Computed values

| crystal | symmetry | system | theory | remark | result |
|---|---|---|---|---|---|
| W2Si | P-31m | +2% biaxial strain in the (0001) plane | HSE06 | - | density of states within about 0.2 eV of the Fermi level 0.311 states/eV per atom |
| Fe3Si | Fm-3m | -4.5% uniaxial strain along [111], other dimensions held | r2SCAN | doubtful | energy relative to the unstrained cell 28.03 meV/atom; uniaxial stress, positive in tension -20.54 GPa |